compound  system  method  remark  result
the first transition state in the aqueous cleavage of the Si-B bond of SiH2(OH)-BH3⁻ (a cluster model of boron-doped silicon) by OH⁻  3 further explicit waters, etchant at 1 mol/L, direct path with no adduct; at this point: H transfer  B3LYP-D4/C-PCM  continuum solvation is poor at so high a charge  distance between the central Si and the leaving B 2.029 Å; modulus of the imaginary frequency ωi 224 cm-1
the intermediate in the aqueous cleavage of the Si-B bond of SiH2(OH)-BH3⁻ (a cluster model of boron-doped silicon) by F⁻  3 further explicit waters, etchant at 1 mol/L, direct path with no adduct; at this point: with the bond whole  B3LYP-D4/C-PCM  continuum solvation is poor at so high a charge  distance between the central Si and the leaving B 2.456 Å
first transition state in the aqueous cleavage of the Si-B bond of Si(OH)3-BH3⁻ (a cluster model of boron-doped silicon) by water  3 further explicit waters, in pure water, direct path with no adduct; at this point: 2 H transfers  B3LYP-D4/C-PCM  -  distance between the central Si and the leaving B 2.003 Å; modulus of the imaginary frequency ωi 529 cm-1